Crystal, Symmetry, System, Method, Remark, Result
3C-SiC, #216, "interstitial silicon (Si(i)), 3C polytype, charge +4, Td symmetry, atom: the defect's Si, with 4 C and 6 Si as neighbours", r²SCAN, -, largest eigenvalue of the on-site force-constant matrix (all other atoms held fixed) 32.4 eV/Å²; second-largest eigenvalue of the single-atom Hessian (all other atoms frozen) 32.3 eV/Å²; on-site force constant along the softest direction (all other atoms fixed) 32.2 eV/Å²
MgO, -, "nitrogen–nitrogen complex (N(O)–N(O)), charge +4, C2v symmetry, atom: one of the defect's two N, with 1 N and 4 Mg as neighbours", r²SCAN, -, largest eigenvalue of the on-site force-constant matrix (all other atoms held fixed) 114.3 eV/Å²; second-largest eigenvalue of the single-atom Hessian (all other atoms frozen) 13.2 eV/Å²; on-site force constant along the softest direction (all other atoms fixed) 2.65 eV/Å²
rhombohedral LaAlO3, R-3c, "interstitial H next to interstitial H, charge 0, Ci symmetry, atom: the other of the defect's two H, with 1 H and 2 La as neighbours", r²SCAN, -, largest eigenvalue of the on-site force-constant matrix (all other atoms held fixed) 30.0 eV/Å²; second-largest eigenvalue of the single-atom Hessian (all other atoms frozen) 9.44 eV/Å²; on-site force constant along the softest direction (all other atoms fixed) 2.59 eV/Å²; H − D isotopic difference in harmonic zero-point vibrational energy (ZPVE) 84 meV
ferroelectric orthorhombic HfO2, -, "carbon–hydrogen complex (C(O)–H(i)), charge +1, at a 3-fold site of O, C1 symmetry, atom: the defect's H, with 1 C and 1 Hf as neighbours", r²SCAN, -, largest eigenvalue of the on-site force-constant matrix (all other atoms held fixed) 32.2 eV/Å²; second-largest eigenvalue of the single-atom Hessian (all other atoms frozen) 5.22 eV/Å²; on-site force constant along the softest direction (all other atoms fixed) 2.63 eV/Å²; H − D isotopic difference in harmonic zero-point vibrational energy (ZPVE) 88 meV
GaN, -, "manganese–silicon complex (Mn(Ga)–Si(Ga)), charge 0, Cs symmetry, atom: the defect's Si, with 4 N as neighbours", r²SCAN, -, largest eigenvalue of the on-site force-constant matrix (all other atoms held fixed) 32.6 eV/Å²; second-largest eigenvalue of the single-atom Hessian (all other atoms frozen) 29.5 eV/Å²; on-site force constant along the softest direction (all other atoms fixed) 28.0 eV/Å²
hexagonal La2O3, #164, "yttrium–oxygen complex (Y(La)–O(i)), charge +2, at a 4-fold site of O, C1 symmetry, atom: the other of the defect's two O, with 1 O, 1 Y and 3 La as neighbours", r²SCAN, the structure may be metastable in r2SCAN, largest eigenvalue of the on-site force-constant matrix (all other atoms held fixed) 25.5 eV/Å²; second-largest eigenvalue of the single-atom Hessian (all other atoms frozen) 10.2 eV/Å²; on-site force constant along the softest direction (all other atoms fixed) 1.76 eV/Å²
AlN, -, "carbon–sulfur complex (C(N)–S(N)), charge 0, Cs symmetry, atom: the defect's C, with 4 Al as neighbours", r²SCAN, -, largest eigenvalue of the on-site force-constant matrix (all other atoms held fixed) 27.1 eV/Å²; second-largest eigenvalue of the single-atom Hessian (all other atoms frozen) 26.8 eV/Å²; on-site force constant along the softest direction (all other atoms fixed) 22.8 eV/Å²
bixbyite In2O3, #206, "silicon–oxygen complex (Si(In)–O(i)), charge +2, C1 symmetry, atom: the defect's Si, with 6 O as neighbours", r²SCAN, -, largest eigenvalue of the on-site force-constant matrix (all other atoms held fixed) 30.9 eV/Å²; second-largest eigenvalue of the single-atom Hessian (all other atoms frozen) 19.1 eV/Å²; on-site force constant along the softest direction (all other atoms fixed) 16.1 eV/Å²